Computed values

When trigonal Cr₂AsTe₆ (No. 162) is calculated with r²SCAN+rVV10, the occupation n_3d per Cr atom is 4.9, the chromium 3d band centre (filled states only, Fermi level at zero) is -2.10 eV, the occupation n_4s per As atom is 1.9, the arsenic 4s band centre (filled states only, Fermi level at zero) is -10.96 eV, the occupation n_4p per As atom is 3.1 and the arsenic 4p band centre (filled states only, Fermi level at zero) is -4.04 eV.
When trigonal Ga₂Ca₂O₂Se₃ (No. 164) is calculated with r²SCAN+rVV10, the occupation n_4p per Se atom is 4.7 and the DOS-weighted average of E − E_VBM over occupied Se 4p states is -3.35 eV.
When tetragonal AlHf₄Ge₇ (No. 119) is calculated with r2SCAN, the occupation n_4p per Ge atom is 2.7 and the germanium 4p band centre (filled states only, Fermi level at zero) is -3.81 eV.
When tetragonal Ag₄ZrSc₅ (No. 123) is calculated with r2SCAN, the occupation n_3d per Sc atom is 1.8, the scandium 3d band centre (filled states only, Fermi level at zero) is -1.52 eV, the occupation n_4d per Zr atom is 3.3, the zirconium 4d band centre (filled states only, Fermi level at zero) is -0.97 eV, the occupation n_4d per Ag atom is 9.7 and the silver 4d band centre (filled states only, Fermi level at zero) is -5.37 eV.
When tetragonal SnGa₄Zn₃La₂ (No. 115) is calculated with r2SCAN, the occupation n_5d per La atom is 2.3, the lanthanum 5d band centre (filled states only, Fermi level at zero) is -2.65 eV, the occupation n_4f per La atom is 0.2, the lanthanum 4f band centre (filled states only, Fermi level at zero) is -1.57 eV, the occupation n_3d per Zn atom is 9.9 and the zinc 3d band centre (filled states only, Fermi level at zero) is -7.87 eV.
When tetragonal Pd₅MnGe (No. 123) is calculated with r2SCAN, the occupation n_3d per Mn atom is 5.4, the manganese 3d band centre (filled states only, Fermi level at zero) is -2.89 eV, the occupation n_4d per Pd atom is 9.4, the palladium 4d band centre (filled states only, Fermi level at zero) is -2.73 eV, the occupation n_4s per Ge atom is 1.4 and the germanium 4s band centre (filled states only, Fermi level at zero) is -9.39 eV.
When C4H7N8NaO3 (P-1) is calculated with r²SCAN+rVV10, the occupation n_1s per H atom is 0.4 and the DOS-weighted average of E − E_VBM over occupied H 1s states is -7.05 eV.
When triclinic C₂₆H₂₆Br₂N₄O₂ (No. 2) is calculated with r²SCAN+rVV10, the occupation n_2p per N atom is 3.4, the DOS-weighted average of E − E_VBM over occupied N 2p states is -4.87 eV, the occupation n_4p per Br atom is 5.0 and the DOS-weighted average of E − E_VBM over occupied Br 4p states is -2.56 eV.
We ran r2SCAN on monoclinic AlLiSeS (No. 9) and found that its occupation n_3p per Al atom is 1.6, its occupation n_4p per Se atom is 4.9, its DOS-weighted average of E − E_VBM over occupied Se 4p states is -1.41 eV, its occupation n_3p per S atom is 4.9 and its DOS-weighted average of E − E_VBM over occupied S 3p states is -1.98 eV.
We ran r2SCAN on orthorhombic Zn₉Ir₂Y₃ (No. 71) and found that its occupation n_4d per Y atom is 2.6, its yttrium 4d band centre (filled states only, Fermi level at zero) is -2.32 eV, its occupation n_5d per Ir atom is 8.4, its iridium 5d band centre (filled states only, Fermi level at zero) is -2.47 eV, its occupation n_3d per Zn atom is 9.9 and its zinc 3d band centre (filled states only, Fermi level at zero) is -7.41 eV.
We ran r2SCAN on Ta2VRh (Ama2) and found that its occupation n_5d per Ta atom is 4.0, its tantalum 5d band centre (filled states only, Fermi level at zero) is -2.47 eV, its occupation n_3d per V atom is 3.9, its vanadium 3d band centre (filled states only, Fermi level at zero) is -1.72 eV, its occupation n_4d per Rh atom is 8.1 and its rhodium 4d band centre (filled states only, Fermi level at zero) is -3.52 eV.
When Ti4Al3 (P6/mmm) is calculated with r2SCAN, the occupation n_3d per Ti atom is 2.9, the titanium 3d band centre (filled states only, Fermi level at zero) is -1.16 eV, the occupation n_3p per Al atom is 2.6 and the aluminum 3p band centre (filled states only, Fermi level at zero) is -3.15 eV.
We ran r2SCAN on MgAg2Ga (P4/mmm) and found that its occupation n_4d per Ag atom is 9.8, its silver 4d band centre (filled states only, Fermi level at zero) is -5.44 eV, its occupation n_4s per Ga atom is 1.6, its gallium 4s band centre (filled states only, Fermi level at zero) is -6.33 eV, its occupation n_4p per Ga atom is 2.9 and its gallium 4p band centre (filled states only, Fermi level at zero) is -3.15 eV.
We ran r2SCAN on Ag2V2O7 (C2/c) and found that its occupation n_4d per Ag atom is 9.3, its DOS-weighted average of E − E_VBM over occupied Ag 4d states is -3.03 eV, its occupation n_3d per V atom is 2.9, its DOS-weighted average of E − E_VBM over occupied V 3d states is -3.82 eV, its occupation n_2p per O atom is 4.8 and its DOS-weighted average of E − E_VBM over occupied O 2p states is -3.10 eV.
We ran r2SCAN on Sr2Ir3PtAs4 (P-4m2) and found that its occupation n_4p per As atom is 3.7 and its arsenic 4p band centre (filled states only, Fermi level at zero) is -4.53 eV.
When Pt12Ga3Sb (P4/mmm) is calculated with r2SCAN, the occupation n_5s per Sb atom is 1.7, the antimony 5s band centre (filled states only, Fermi level at zero) is -10.28 eV, the occupation n_5p per Sb atom is 3.0 and the antimony 5p band centre (filled states only, Fermi level at zero) is -6.10 eV.